Simulation summary

Q: What does PBE give for a (001)-oriented MnP-type NiGe surface (film thickness 11.5 Å)?
A: The vacuum work function is 4.35 eV.

Q: What does PET-OMat-S (machine-learned potential) give for Ga3AlAs4 in Cm?
A: The volume per atom is 23.7 Å3/atom.

Q: What does PBE give for Al1 Ga1 In3 P5 in Cm, monoclinic?
A: The average nearest-neighbor distance around Al (CN = 4) is 2.409 Å and the average nearest-neighbor distance around Ga (CN = 4) is 2.419 Å.

Q: What does PBEsol give for a (110)-oriented Ag1 Al2 Co1 surface in P4/mmm, tetragonal (film thickness 6.1 Å)?
A: The density of electronic states g(E) within roughly 0.2 eV on either side of the Fermi level is 0.718 states/eV per atom and the largest on-site spin moment is 0.374 Bohr magnetons.